Simulation summary

formula  symmetry  system  functional  remark  result
SnGeO2S2  Cmmm  -  PBE  -  volume 15.9 Å³ per atom
Ge5Si  P3m1  (0001) in-plane biaxial strain of +1%  PBEsol  doubtful: the gap is so narrow that the bands may be crossed or inverted  calculated smallest direct gap 0.136 eV
ScYN2  P4/mmm  -  PW91  doubtful: so small a gap may close between the k-points  calculated band gap 0.09 eV
Zr3GeO8  Immm  +2% uniaxial strain along [010], other dimensions held  PBE  -  energy relative to the unstrained cell 5.277 meV/atom; uniaxial stress, positive in tension 7.150 GPa
Ti2CaBaO6  P4/mmm  (001) in-plane biaxial strain of +3%  PBEsol  -  strain normal to the (001) plane -1.675 %
B2PN  P-4m2  -2.4% biaxial strain in the (001) plane  PBE  -  hole mass (harmonic mean over directions) 0.248 m_e; energy relative to the unstrained cell 16.41 meV/atom; mean in-plane stress, positive in tension -12.72 GPa
ZrAu2PbSe4  Imm2  -  PBE  -  lattice constant a 5.271 Å; lattice constant b 5.668 Å; lattice constant c 14.52 Å; density 7.719 g/cm³; mean distance to the nearest neighbour 2.670 Å
Pt2HfSSe5  -  2D form, ε_xx = +2%, other strain components zero, x ∥ shortest lattice vector  HSE06@PBE  -  calculated band gap 1.42 eV